Calculated properties

NiCu2Zn (space group P4/mmm), +2% biaxial strain in (001), no Poisson relaxation / DFT-PBEsol / average nearest-neighbor distance 2.555 angstrom / minimum first-shell distance around Cu 2.555 angstrom / maximum first-shell Cu–neighbour separation r_max 2.567 angstrom
CrNbS4 (space group P-6m2), under biaxial strain of -2.4% in the (0001) plane / rVV10 (remark: doubtful) / electronic density of states near the Fermi level (within about 0.2 eV) 0.436 states/eV per atom / E(ε) − E(0) 15.80 meV per atom / mean in-plane stress σ_∥ (positive = tensile) -5.906 GPa
Ta6FeNi (space group Pm-3) / DFT-PBE / crystallographic density D_x 15.13 g/cm^3 / average nearest-neighbor distance 2.607 angstrom / cell parameter a 5.088 angstrom / average nearest-neighbor distance at the 14-coordinate Ta site 2.957 angstrom
RuPdGe2 (space group P2_1), under biaxial strain of +1.2% in the (001) plane / DFT-PBE / maximum first-shell Pd–neighbour separation r_max 3.079 angstrom / (001) out-of-plane strain -1.563 %